r2SCAN+U+rVV10 predicts that calcite-type FeBO3 in R-3c has a net spin moment of 0.00 Bohr magnetons per atom.